Computed values

1. silanol-terminated SiO2 (α-cristobalite, (101) face) with 4.9 single ≡Si–OH sites per nm², S atom (in HNiS; bonded to H and Ni; accepting an H bond from O) of the adsorbed product of the step O-Ni(C5H5)* + H2S → O-Ni(SH)* + CpH (earlier: NiCp2 binds at O-H and loses Cp as CpH), adsorbed at a surface density of 0.61 × 10¹⁴ per cm²: PBEsol ΔSCF on r2SCAN+rVV10 geometries (remark: not checked against measurements; the product may have lower forms) S 2p3/2 chemical shift referenced to the sulfur atom bonded to 2 H in the free H2S molecule -1.62 eV